Cobalt at an interstitial site in zincblende gallium arsenide (charge +1, spin 1, about Td symmetry, nucleus: As with 4 Ga at 2.45 to 2.46 Å, 6.34 Å from the atom with the most spin, mean of 24 alike) was studied in DFT-HSE06 (remark: the isotropic part lacks core polarization; in a test radical the isotropic part was over 25% off the all-electron value), where its ⁷⁵As isotropic hfcc equals 1.45 MHz and its ⁷⁵As anisotropic HFCC (A∥ − A$_{iso}$)/2 equals 0.22 MHz.